DFT-r2SCAN run on Pd5Au6Zn (Cmmm) finished: L* = 80, a* coordinate in CIELAB color space = 2, colour coordinate b* = 4, chroma in the CIE L*a*b* colour space = 5